Simulation summary

DFT (LDA) gives orthorhombic Tl₃VO₄ in No. 44 ([100] axis strained uniaxially by -0.75%) a theoretical band gap Eg of 2.39 eV. ωB97X predicts that rhombohedral YCd₂SbO₆ in No. 146 (sheared by +1.5% between the [0001] and [112̄0] axes) has a theoretical band gap Eg of 8.47 eV. DFT-HSE06 gives triclinic Ag₂InScSe₃S in No. 1 a theoretical band gap Eg of 2.20 eV. r2SCAN-L predicts that tetragonal SrTiPt₂Ga in No. 119 has a theoretical band gap Eg of 0.00 eV.